DFT results

When Ca3LaSn2 (Pmc21) is calculated with r²SCAN, the main component Vzz of the EFG tensor at La is -3.60 ×10²¹ V/m², the EFG asymmetry parameter η at the La site is 0.23, the magnitude of CQ(La) is 17.9 MHz and the highest La NQR frequency is 3.83 MHz. When Sr5Rh2Ag2 (Cmce) is calculated with r²SCAN, the main component Vzz of the EFG tensor at Rh is 0.91 ×10²¹ V/m², the EFG asymmetry parameter η at the Rh site is 0.25, the main component Vzz of the EFG tensor at Ag is -2.55 ×10²¹ V/m² and the EFG asymmetry parameter η at the Ag site is 0.06. We ran r2SCAN+U+rVV10 on Cl6 Co2 Hg1 (C2/c) and found that its main component Vzz of the EFG tensor at Co is 1.61 ×10²¹ V/m², its EFG asymmetry parameter η at the Co site is 0.67, its magnitude of CQ(Co) is 16.3 MHz and its highest Co NQR frequency is 3.34 MHz. We ran r²SCAN on Ga1 Mn1 Ni14 (Amm2) and found that its main component Vzz of the EFG tensor at Mn is 2.07 ×10²¹ V/m², its EFG asymmetry parameter η at the Mn site is 0.07, its magnitude of CQ(Mn) is 16.5 MHz, its highest Mn NQR frequency is 4.96 MHz, its main component Vzz of the EFG tensor at Ga is -1.29 ×10²¹ V/m² and its EFG asymmetry parameter η at the Ga site is 0.47. We ran r²SCAN on YNbPt6 (P4/mmm) and found that its main component Vzz of the EFG tensor at Y is 1.25 ×10²¹ V/m², its EFG asymmetry parameter η at the Y site is 0.00, its main component Vzz of the EFG tensor at Nb is -0.76 ×10²¹ V/m², its EFG asymmetry parameter η at the Nb site is 0.00, its magnitude of CQ(Nb) is 5.92 MHz and its highest Nb NQR frequency is 0.987 MHz. We ran r²SCAN on Ga4 Ni1 Pt2 Sr1 (R-3m) and found that its main component Vzz of the EFG tensor at Sr is 0.99 ×10²¹ V/m², its EFG asymmetry parameter η at the Sr site is 0.00, its magnitude of CQ(Sr) is 7.34 MHz, its highest Sr NQR frequency is 1.22 MHz, its main component Vzz of the EFG tensor at Ni is 0.54 ×10²¹ V/m² and its EFG asymmetry parameter η at the Ni site is 0.00. When Ag2 La2 Mg15 (R-3m) is calculated with r²SCAN, the main component Vzz of the EFG tensor at La is -1.08 ×10²¹ V/m², the EFG asymmetry parameter η at the La site is 0.00, the magnitude of CQ(La) is 5.37 MHz, the highest La NQR frequency is 1.15 MHz, the main component Vzz of the EFG tensor at Ag is 0.15 ×10²¹ V/m² and the EFG asymmetry parameter η at the Ag site is 0.00. We ran r2SCAN+rVV10 on Ba1 I8 Th1 Tl2 (P2/m) and found that its main component Vzz of the EFG tensor at Th is -12.0 ×10²¹ V/m², its EFG asymmetry parameter η at the Th site is 0.08, its magnitude of CQ(Th) is 900 MHz and its highest Th NQR frequency is 270 MHz.